Crystal  Symmetry  Case  Method  Remark  Result
1T-SiTe2  P-3m1  -2.4% uniaxial strain along [1-100]  MN15-L  -  near-Fermi-level density of states (DOS, window half-width ≈ 0.2 eV) 0.329 states/eV per atom; average vF 4.901 10⁵ m/s
orthorhombic NOBr (nitrosyl bromide)  Pnma  -  DSH  -  calculated smallest valence-to-conduction band gap at the same k-point 2.376 eV
monoclinic TiMnAu₆  C2/m  -  HSEsol  -  near-Fermi-level density of states (DOS, window half-width ≈ 0.2 eV) 0.250 states/eV per atom; spin polarization near the Fermi level -11.99 %; maximum local spin moment 4.558 μB
MgY5Mn3Ni3  Imm2  on the lattice of MgSc5Mn3Ni3  PBEsol  -  magnetic moment per atom 0.49 μB per atom
tetragonal PbHg₄S₅  I4/mmm  -  HSE06  doubtful: it includes the strain energy of another functional's geometry  formation energy per atom -0.08 eV per atom
rhombohedral GeSiC₂  R3m  -  rev-vdW-DF2  -  near-Fermi-level density of states (DOS, window half-width ≈ 0.2 eV) 0.173 states/eV per atom
BaAl2ZrO6  P4/mmm  -  PBEsol  -  atomic volume 10.5 Å^3/atom
rhombohedral La₂PdCuO₆  R3̄  +3% (0001) biaxial strain  mBEEF  -  near-Fermi-level density of states (DOS, window half-width ≈ 0.2 eV) 0.487 states/eV per atom; E_strained − E_unstrained 17.71 meV/atom; average in-plane normal stress (+ tensile, − compressive) 8.011 GPa